Calculated properties

## the reaction H2O* + Cl* → HCl* + OH* on Ru(0001)
harmonic transition-state theory on rev-vdW-DF2 results
remark: this method missed its lab check on barriers; only an estimate, as no saddle converged
log10(k<sub>f</sub>/s⁻¹) at 200 °C, per site at unit coverages: -1.3
log10(k<sub>f</sub>/s⁻¹) at 300 °C, per site at unit coverages: 1.2
log10(k<sub>f</sub>/s⁻¹) at 400 °C, per site at unit coverages: 3.0
base-10 logarithm of the per-site reverse rate constant in s⁻¹ at 300 °C and unit coverages: 12.8

## reaction Al(C2H5)3* → Al(C2H5)2* + C2H5* on Al/Ni-terminated NiAl(110) precovered with 1.8 (Cp) per nm², 1.64 nm² cell
harmonic transition-state theory on rev-vdW-DF2 results
remark: this method missed its lab check on clean surfaces' barriers; only an estimate, as no saddle converged; may be too fast, as any rise to the separated fragments isn't counted
log₁₀ of the forward rate constant k<sub>f</sub> (s⁻¹) at 200 °C: 9.9
log₁₀ of the forward rate constant k<sub>f</sub> (s⁻¹) at 300 °C: 10.3
log₁₀ of the forward rate constant k<sub>f</sub> (s⁻¹) at 400 °C: 10.7
log10 of the reactive sticking probability at 300 °C, assuming no blocking by the layer: 0.0

## CH<sub>3</sub>CH(C)NCHCNCCH<sub>2</sub>(ads) → CH<sub>3</sub>CH(C)NCHCNCCH(ads) + H(ads) on the Ni(111) surface
harmonic transition-state theory on RPBE//rev-vdW-DF2 results
remark: close to its periodic image, so may depend on the cell's size
log₁₀ of the forward rate constant k<sub>f</sub> (s⁻¹) at 200 °C: 8.3
log₁₀ of the forward rate constant k<sub>f</sub> (s⁻¹) at 300 °C: 9.2
log₁₀ of the forward rate constant k<sub>f</sub> (s⁻¹) at 400 °C: 9.9
base-10 logarithm of the per-site reverse rate constant in s⁻¹ at 300 °C and unit coverages: 6.8

## reaction Ta((CH3)3CN)(N(CH3)2)* → Ta(N(CH3)2)* + (CH3)3CN* on N-terminated ε-TaN(10-11)
harmonic transition-state theory on rev-vdW-DF2 results
remark: this method missed its lab check on barriers; the saddle has no imaginary mode on a rigid slab
log₁₀ of the forward rate constant k<sub>f</sub> (s⁻¹) at 200 °C: 3.2
log₁₀ of the forward rate constant k<sub>f</sub> (s⁻¹) at 300 °C: 4.9
log₁₀ of the forward rate constant k<sub>f</sub> (s⁻¹) at 400 °C: 6.2
base-10 logarithm of the per-site reverse rate constant in s⁻¹ at 300 °C and unit coverages: 5.5